AlF6LiMg in No. 146; DFT-HSE06; calculated band gap 10.28 eV
B4Dy2OsW in No. 31; DFT-PBE (remark: 4f levels left out); calculated band gap 0.00 eV
bridgmanite (MgO3Si) in No. 62; r2SCAN0; calculated band gap 9.73 eV [measured: MgO3Si (enstatite, Pbca): band gap = 8.8 eV (300 K, normal-incidence specular reflectance)]
BS4Ta in No. 23; DFT-HSE06; calculated band gap 2.43 eV
CaCl4Cs2 in No. 139; DD-r2SCANH with spin-orbit coupling; calculated band gap 8.61 eV
Ca3CrN3 in No. 148; DFT-HSE06; calculated band gap 0.00 eV
Ba2NiTeO6 in Fm-3m; DFT-HSE06; calculated band gap 3.33 eV
BrSSb in No. 62; DFT-HSE06; calculated band gap 2.39 eV [measured: band gap = 2.22 eV (SbSI type)]
C3Lu2N6 in No. 191; DFT-HSE06; calculated band gap 3.93 eV
Li47N11Te7 in No. 1; DFT-HSE06; calculated band gap 3.18 eV
BaCa4Sb4 in Cmce; DFT-HSE06; calculated band gap 0.54 eV
Br7CuLiNb in No. 5; DFT-HSE06; calculated band gap 0.99 eV